Calculations on the strontium silver oxide SrAgO2 (#123) with DFT (PBEsol) (remark: without LO-TO splitting) yield a highest optical phonon frequency at Γ of 564 cm-1.
With DFT (PBEsol), we obtain for Bi2O2Se (#139) (at 2.5 GPa) (remark: without LO-TO splitting) a highest optical phonon frequency at Γ of 447 cm-1.
With r2SCAN meta-GGA, we obtain for Al3NP2 (#21) (remark: without LO-TO splitting) a highest optical phonon frequency at Γ of 590 cm-1.
With r2SCAN+D3(BJ), we obtain for the cesium gallium scandium oxide Cs2GaScO4 (#10) (remark: without LO-TO splitting) a highest optical phonon frequency at Γ of 527 cm-1.
With MACE-MPA-0 (machine-learned potential), we obtain for Zn2HgSeTe2 (#8) (remark: without LO-TO splitting) a highest optical phonon frequency at Γ of 190 cm-1.
With HISS, we obtain for La2AsTe (P4/mmm) (on the lattice of La2AsSe) (remark: without LO-TO splitting) a highest optical phonon frequency at Γ of 208 cm-1.
With DFT (PBEsol), we obtain for MgZnSeTe (#160) (-0.8% biaxial strain in the (0001) plane) (remark: without LO-TO splitting) a highest optical phonon frequency at Γ of 276 cm-1.
Calculations on Y2SiS (R-3m) with r2SCAN meta-GGA (remark: without LO-TO splitting) yield a highest optical phonon frequency at Γ of 332 cm-1.
With r2SCAN meta-GGA, we obtain for the mercury oxide HgO (#160) (remark: without LO-TO splitting) a highest optical phonon frequency at Γ of 290 cm-1.
Calculations on the hafnium manganese sulfide HfMn2S6 (#164) with rVV10 (remark: without LO-TO splitting) yield a highest optical phonon frequency at Γ of 338 cm-1.
Calculations on FeSi-type PdAl (-1% biaxial strain in the (001) plane) with MEAM (force field) (remark: without LO-TO splitting) yield a highest optical phonon frequency at Γ of 323 cm-1.
Calculations on Ga6N2P3As (#156) (+3% biaxial strain in the (0001) plane) with r2SCAN meta-GGA (remark: without LO-TO splitting) yield a highest optical phonon frequency at Γ of 612 cm-1.